DFT results

When an N dangling bond bonded to two Si, close to the interface of Si₃N₄ on polar Al₀.₂₅Ga₀.₇₅N faces (5.4 Å inside a-Si₃N₄, from interface 1, the metal face (0001) of Al₀.₂₅Ga₀.₇₅N against Si₃N₄) is calculated with HISS (remark: one site in one model; the same calculation in HSE06 missed its lab check), the defect transition level (+1/0) above EV of Al₀.₂₅Ga₀.₇₅N is 2.09 eV and the defect transition level (0/-1) above EV of Al₀.₂₅Ga₀.₇₅N is 2.39 eV.
We ran r²SCAN on an N vacancy near the interface of Al2O3 on Al0.25Ga0.75N(0001) (1.5 Å into the Al0.25Ga0.75N from interface 1, the Ga face, (0001), of Al0.25Ga0.75N against Al2O3, at a site bonded to 1 Al + 3 Ga) (remark: one site in one model; a metastable level in HSE06; the defect moves or rebonds away from this site; a lower state of another sort isn't counted; not converged with the cell's size; the same calculation in HSE06 missed its lab check) and found that its defect transition level (+3/+2) above EV of Al₀.₂₅Ga₀.₇₅N is 1.00 eV.
When interstitial H near the interface of SiO₂ on the polar faces of Al₀.₂₅Ga₀.₇₅N (3.4 Å into the Al0.25Ga0.75N from interface 1, the metal face, (0001), of Al0.25Ga0.75N against SiO2, bonded to 1 N at charge +1, bonded to 2 Al + 1 Ga at charge -1) is calculated with HSE06 (remark: one site in one model; its depth differs with its charge; this method missed its lab check), the defect transition level (+1/-1) above EV of Al₀.₂₅Ga₀.₇₅N is 2.80 eV, the (+1/-1) charge transition level below the CBM of Al₀.₂₅Ga₀.₇₅N is 0.92 eV, the (+1/-1) charge transition level above the VBM of amorphous SiO₂ is 3.73 eV and the trap depth below the conduction band of amorphous SiO₂, +1/-1 transition is 3.74 eV.